compound & space group & system & functional & remark & result & experiment \\
\hline
Hf-Os-Zn compound Hf$_{2}$OsZn & Fm$\bar{3}$m, No. 225 & - & DFT-r2SCAN & - & density ρ 14.52 g/cm3; energy relative to competing phases 73 meV/atom; cohesive energy per atom 6.02 eV/atom; N(E$_{F}$) 0.38 per eV per atom & - \\
film of cubic Cu(110) on tetragonal PbF$_{4}$(001), fit 2 & - & - & r²SCAN+rVV10 & - & shortest distance across the interface 2.00 Å; interface dipole potential -3.80 eV & - \\
film of orthorhombic AuSn$_{4}$(001) on cubic CeO$_{2}$(111) & - & - & r²SCAN+rVV10 & this method failed a lab check: work of separation & W$_{sep}$ 0.929 J/m2 & - \\
In$_{0.4375}$Ga$_{0.5625}$As$_{0.5625}$P$_{0.4375}$/Al$_{0.5}$In$_{0.5}$P interface, (001) orientation, at the in-plane lattice constant of GaAs & - & - & HSE06 + SOC & - & CBM of the second layer relative to the first layer 0.249 eV; VBM of the first layer relative to the second layer 0.669 eV; theoretical energy gap of the first layer 1.28 eV; theoretical energy gap of the second layer 2.20 eV & - \\
tetragonal CoF$_{2}$(100) covered by rhombohedral AlF$_{3}$(01$\bar{1}$2) & - & - & r²SCAN+rVV10 with HSE06 band edges & - & VBM of the film relative to the substrate -3.52 eV; CBM of the film relative to the substrate 2.26 eV & - \\
film of hexagonal ZnO(10$\bar{1}$0) on tetragonal Zr$_{3}$GeO$_{8}$(001) & - & - & r²SCAN+rVV10 & - & W$_{sep}$ 1.39 J/m2; shortest distance across the interface 1.95 Å; interface dipole potential -0.679 eV & - \\
yttrium zirconium nickel antimonide Y$_{3}$Zr$_{3}$NiSb$_{2}$ & P$\bar{6}$2m, No. 189 & (10$\bar{1}$0) surface plane, no spin & DFT-PBEsol & - & specific surface energy 1.2 J/m2 & - \\
MgNb2O4 & Pbcm & - & DFT-PBEsol & - & bulk modulus 168 GPa & - \\
film of cubic HoRh(100) on hexagonal GaN(11$\bar{2}$0) & - & - & r²SCAN+rVV10 & - & shortest distance across the interface 2.25 Å; interface dipole potential -1.01 eV & - \\
tetragonal K$_{2}$PdCl$_{4}$(111) covered by cubic AgCl(100) & - & - & r²SCAN+rVV10 with HSE06 band edges & - & VBM of the film relative to the substrate 1.31 eV; CBM of the film relative to the substrate 0.617 eV & - \\
Mo contact on Si(111) & - & - & DFT-r2SCAN & - & specific interface energy γ$_{i}$ 0.890 J/m2 & - \\
tetragonal BaTiO$_{3}$(100) covered by cubic SnF$_{3}$(100) & - & - & r²SCAN+rVV10 with HSE06 band edges & - & VBM of the film relative to the substrate 1.24 eV; CBM of the film relative to the substrate 1.92 eV & - \\
R-3m NaScO2(10-14) on I4/mmm Rb2HgO2(001) & - & - & r²SCAN+rVV10 with HSE06 band edges & - & VBM of the film relative to the substrate -0.112 eV; CBM of the film relative to the substrate 2.28 eV & - \\
P42/mnm ZnF2(110) on P4/nmm LaSF(001) & - & - & r²SCAN+rVV10 with HSE06 band edges & - & VBM of the film relative to the substrate -2.79 eV; CBM of the film relative to the substrate 1.01 eV & - \\
hexagonal MoTe$_{2}$(0001) covered by tetragonal CaCrO$_{4}$(100) & - & - & r²SCAN+rVV10 with HSE06 band edges & - & VBM of the film relative to the substrate -3.06 eV; CBM of the film relative to the substrate -0.710 eV & - \\
Ge/GaAs on Ge(110) & - & - & HSE06 + SOC & - & VBM of the first layer relative to the second layer 0.582 eV; theoretical energy gap of the first layer 0.716 eV; theoretical energy gap of the second layer 1.31 eV & the interface of Ge with GaAs: valence band offset 0.55 eV (in size, film, (100) face, Ga-rich c(8x2) GaAs substrate, 22 A epitaxial Ge, XPS) \\